Computed values

optPBE-vdW gives MoRh (#123) a formation energy from the elements of -0.2 eV per atom.

DFT-r2SCAN gives ordered GeS0.4Te0.6 (#8) a formation energy from the elements of -0.1 eV per atom.

DFT-PBEsol gives ordered In0.375Ga0.625P (#160) a formation energy from the elements of -0.3 eV per atom.

optB86b-vdW gives CaCdBi (#139) a formation energy from the elements of -0.5 eV per atom.

DFT-r2SCAN predicts that Cd2GeTe4 (#82) has a formation energy from the elements of -0.3 eV per atom.

DFT-PBEsol predicts that LiIrO2 (#164) has a formation energy from the elements of -1.0 eV per atom.

DFT (LDA) gives Cd5MgS4Te2 (#156) (remark: doubtful: it includes the strain energy of another functional's geometry) a formation energy from the elements of -0.7 eV per atom.

DFT-r2SCAN gives CaCd2O3 (#164) a formation energy from the elements of -1.9 eV per atom.

r2SCAN+D3(BJ) gives As4Te3SeCl4 (P1) a formation energy from the elements of -0.4 eV per atom.

DFT-r2SCAN gives NaBeP (#187) a formation energy from the elements of -0.6 eV per atom.

rVV10 gives ordered W0.75Mo0.25S2 (#25) a formation energy from the elements of -0.9 eV per atom.

RPA@r2SCAN gives InScB2P4 (I-42m) a formation energy from the elements of -0.2 eV per atom.

TM gives Ti3Nb3Al2C4 (#164) a formation energy from the elements of -0.8 eV per atom.

DFT-PBEsol predicts that Li2BaTe2 (#139) has a formation energy from the elements of -1.3 eV per atom.

DFT (LDA) gives BaLaTe2 (#166) a formation energy from the elements of -1.7 eV per atom.

r2SCAN+SOC predicts that YMgB4 (#191) (superlattice period 2 + 2) has a formation energy from the elements of -0.4 eV per atom.

DFT-HSE06 predicts that Sc3Zn2Ga (P-3m1) (remark: doubtful: it includes the strain energy of another functional's geometry) has a formation energy from the elements of -0.5 eV per atom.

DFT-PBEsol gives Co2NiZnN (#123) a formation energy from the elements of -0.2 eV per atom.

SCAN predicts that Ba2AgN (#160) has a formation energy from the elements of -0.5 eV per atom.

DFT-r2SCAN predicts that ZnPbPAs (#160) has a formation energy from the elements of -0.1 eV per atom.

SCAN+rVV10 predicts that RbAsS2 (#9) has a formation energy from the elements of -0.8 eV per atom.

WC gives CsCdClBr2 (#11) a formation energy from the elements of -1.5 eV per atom.

DFT-PBEsol gives InGa2AlAsSb3 (Cm) a formation energy from the elements of -0.2 eV per atom.

DFT-PBEsol predicts that ordered Zr0.5Ti0.5AgSi2 (#99) has a formation energy from the elements of -0.4 eV per atom.